Simulation summary

Q: What does r2SCAN ΔSCF on r2SCAN+rVV10 geometries give for a surface Rh atom (bonded to 9 Rh, and to F of the adsorbate; level with the adsorbate-free surface's top heavy atom; one of 8 alike) beside reacted NF3 (split into N (on Rh) and 3 × F (on Rh)) on clean Rh(111) (surface coverage 1.01 nm⁻²) (remark: its lab check passed, but had no case like this; other products may be lower)?
A: The core-level Rh 3d5/2 binding energy (from the Fermi level, calibrated to one measured line) is 306.86 eV, the core-level Rh 3d5/2 binding-energy shift (relative to the substrate's own line) is -0.36 eV, the initial-state part of the Rh 3d5/2 shift (relative to the substrate's own line) is -0.42 eV and the final-state (screening) part of the Rh 3d5/2 shift (relative to the substrate's own line) is 0.06 eV.